Calculated properties

r²SCAN run on Co2RhNiP2 (cobalt rhodium nickel phosphide) in P-62m, #189, uniaxially strained by -1% along [0001] finished: magnetic moment per atom = 0.3 Bohr magnetons per atom